DFT results

[DD-PBE0 on HSE06 geometries] sinoite (disilicon dinitride oxide), complex of fluorine replacing oxygen and phosphorus replacing silicon, charge -1, spin 1/2, about C1 symmetry, nucleus: Si with 1 O at 1.63 Å and 3 N at 1.71 to 1.75 Å, 3.09 Å from the atom with the most spin (remark: this charge is never the stable one; the isotropic part lacks core polarization): isotropic ²⁹Si hyperfine coupling a = -84.7 MHz, axial ²⁹Si hyperfine coupling b (A∥ = a + 2b) = -3.81 MHz